First-principles data

According to r²SCAN, a complex of a N substitutional on O and a Cl substitutional on O in baddeleyite (zirconium(IV) oxide) (charge +3, at a 3-fold site of O, C1 symmetry, local vibrational mode: the only one, mainly a stretch of O-N) has a kinetic energy distribution (KED) fraction for the N atom in the defect of 0.55 and a fractional contribution to the kinetic energy of the mode from one oxygen atom located 1.38 Å from the defect nitrogen of 0.44. According to RPBE//rev-vdW-DF2, the reaction CH2OH* → CHOH* + H* on Ni(111) (remark: not checked against measurements) has a reaction energy at infinite separation of the adsorbed species of -0.29 eV. According to harmonic transition-state theory on r2SCAN+rVV10//rev-vdW-DF2, cyclo[C(CH2CH3)CH(O)CHCHCHCH]* → cyclo[C(CH2CH2)CH(O)CHCHCHCH]* + H* on Ru(10-15) (remark: the same calculation in rev-vdW-DF2 missed its lab check on barriers) has a log10 of the rate constant of the forward reaction in s⁻¹ at 200 °C of 9.2, a log10 of the rate constant of the forward reaction in s⁻¹ at 300 °C of 9.8, a log10 of the rate constant of the forward reaction in s⁻¹ at 400 °C of 10.2 and a base-10 logarithm of the per-site reverse rate constant in s⁻¹ at 300 °C and unit coverages of 5.5. At the ωB97M-V/SMD//B3LYP-D4 with no outer waters level, [RuF6(H2O)] (solvent: water) (pentagonal bipyramidal, triplet) shows a q_IAO(Ru) of 2.26 e, a mean q_IAO per F ligand of -0.44 e, an IAO charge on the water ligand of 0.35 e, a q_IAO(most positive H) of 0.470 e and a net spin population (α − β) on Ru of 1.51. At the r2SCAN on PBEsol geometries level, amorphous ScAl (melt-quenched) (remark: not fully relaxed; a learned potential made the glass) shows an approximate fractional Sc character of the projected DOS at εF of 91 % and an approximate fractional Al character of the projected DOS at εF of 9 %. At the transition-state theory on HSE06-D3(BJ)//r2SCAN+rVV10 with a ωB97M-V cluster correction level, the reaction GaCH3(g) + H* → GaH(CH3)* (insertion in a surface bond) at a surface Si atom on hydrogen-covered (110) surface of silicon (1.25 nm² cell) (remark: not checked against measurements) shows a common logarithm of the rate coefficient in s⁻¹ for reaction from the adsorbed state at T = 800 °C of 8.1 and a common logarithm of the rate coefficient in s⁻¹ for reaction from the adsorbed state at T = 1000 °C of 8.7. At the harmonic transition-state theory on rev-vdW-DF2 level, the Ir(CH2CHCH2)(CO)3 + O → Ir(CH2CHCH)(CO)3 + OH reaction with all species adsorbed on Ir(111) (remark: this method missed its lab check on barriers) shows a base-10 logarithm of the per-site reverse rate constant in s⁻¹ at 300 °C and unit coverages of 3.5. According to optB88-vdW//r2SCAN+rVV10, the reaction O-H* + Ru(dmbd)(CO)3 → O-Ru(CO)3(dmbd·H)* (Ru(dmbd)(CO)3 = tricarbonyl(2,3-dimethylbutadiene)ruthenium) at a full inhibitor layer of (dimethylamino)trimethylsilane (bound by SiMe3(NMe2) + H* → SiC3H9* + C2H7N; 0.7 per nm²) on methylated a-SiO2 slab modeling SiOCH, bearing 2.8 Si-CH3 groups and 1.4 OH groups per nm² (1.45 nm² cell) (remark: not checked against measurements; an unconfirmed saddle; one patch of a glass that a learned potential made; the slab may have a lower form) has an apparent barrier (transition state vs. separated reactants) of 1.02 eV, a ΔE‡ (from the adsorbed state) of 1.81 eV and a ΔETS, inhibited minus uninhibited surface, each at its best site of 0.72 eV. At the ωB97X-D3(BJ) level, gaseous Ir(acac)(CO)⁻ (doublet, anion of: (acetylacetonato)(carbonyl)iridium) shows a Hirshfeld charge on Ir of -0.17 e, a net charge on the acac moiety from Hirshfeld population analysis of -0.49 e, a Hirshfeld charge of the carbonyl ligand of -0.34 e, an unpaired spin population on iridium from Hirshfeld analysis of 0.94, a Hirshfeld spin population on the acetylacetonato ligand of 0.07 and a carbonyl ligand Hirshfeld spin population of -0.01. According to r²SCAN, a Hf atom (bonded to 6 O at 2.05 to 2.20 Å and 1 Mo at 3.52 Å; 2.7 Å into the monoclinic HfO2(010) from the electrode's outer plane) in a stack of monoclinic-phase HfO2(010) capacitor with Mo(110) electrodes and 5.6 excess O atoms per nm² (remark: one small model of the interface) has a Bader partial charge q of hafnium (ground state) of 2.57 e and a number of extra electrons on the core-ionised atom in bands within approximately 1 eV of the Fermi level of 0.48. According to r2SCAN-D4//ωB97X-D3(BJ), electron-impact ion-pair formation from gas-phase Zn(SH)2 yielding Zn(SH)⁺ and SH⁻ (remark: not checked against measurements) has a thermodynamic threshold energy at 0 K of 9.65 eV. According to ωB97M-V/SMD//B3LYP-D4 with no outer waters, [WO3(H2SiO4)]2− in water (distorted trigonal bipyramidal, singlet, ligand bound by 2 O, protonated at O ×2; ligand, in any protonation state: silicate) has a q_IAO(W) of 2.01 e, an intrinsic atomic orbital (IAO) charge of the H2SiO4 ligand of -1.33 e, a mean IAO charge per oxido ligand of -0.90 e and a q_IAO(most positive H) of 0.419 e. According to a collision-limit estimate on ωB97M(2)//PBE0-D3(BJ), the gas-phase reaction BMe3(NMe3) → BMe3 + NMe3 (remark: not checked against measurements; at the collision or kT/h limit) has a common logarithm of an upper bound on the high-pressure-limit rate constant in s⁻¹ at 300 °C of 13.1. According to ωB97M-V/SMD//B3LYP-D4 with 12 explicit outer waters, [Ru(C2H6O2)(H2O)4]³⁺(aq) (octahedral, doublet, ligand bound by 2 alcohol OH, protonated at coordinated alcohol O ×2; ligand, in any protonation state: ethylene glycol) has a total outer-water charge (IAO) of 0.93 e. According to LAK on r2SCAN+rVV10 geometries, 2H-MoSe2 (P63/mmc) with V on 12.5% of the Mo sites (2.0×10²¹ cm⁻³) (bulk layered crystal, periodic array of neutral dopants, at the undoped r2SCAN+rVV10 lattice, no spin-orbit coupling) (remark: not checked against measurements; the sampled k-points may miss some valleys) has a distance of EF below the VB edge (undoped host, equal number of holes, jellium countercharge) of 0.471 eV. According to PBEsol, the asymmetric 38.8° grain boundary (-8 -11 10)/(16 -5 -2) (Σ95) in L12 Al3Sc (remark: not checked against measurements) has a GBE of 1.15 J/m^2.